## PrCo2Si2 in I4/mmm
hybrid DFT (HSE06) results
calculated E_g: 0.0 eV